Simulation summary

r2SCAN gives a hcp Ni(10-11) slab [P6_3/mmc, no. 194] (3.7-Å-thick slab) a magnetic moment of 0.82 μB per atom. rVV10 gives silicon incorporated on the antimony sublattice (3-fold site) in stibnite Sb2S3 [Pnma, no. 62] (1 of 16 replaced) a net spin moment of the cell of 1 μB and a largest spin moment on one atom of 0.231 μB. r2SCAN predicts that the (110) surface of MoPt2Ag [P4/mmm] (7.9 Å film) has a surface energy of 2.17 J/m². HSE06 predicts that MgAg2Zn [Fm-3m] has a density of states within about 0.4 eV of the Fermi level of 0.249 states/eV per atom. HISS predicts that lead incorporated on the gallium sublattice (site 4 of 4) in monoclinic Ga4SeS3 [C2/m, no. 12] (1 of 24 replaced) has a net spin moment of the cell of 1 μB and a largest spin moment on one atom of 0.141 μB. LDA predicts that phosphorus incorporated on the oxygen sublattice (3-fold site) in monoclinic LiH3O2 [C2/m, no. 12] (1 of 16 replaced) has a net spin moment of the cell of 1 μB and a largest spin moment on one atom of 0.081 μB. LDA gives the neutral arsenic self-interstitial in rhombohedral Y8As4PSe3 [R-3m, no. 166] (calculated in a cell of 32 atoms) a density of states within about 0.4 eV of the Fermi level of 0.278 states/eV per atom. HSE06 gives the (100) surface of TiHf2NbO8 [Cmmm] (10.1 Å film) (remark: doubtful) an electron affinity of 4.49 eV.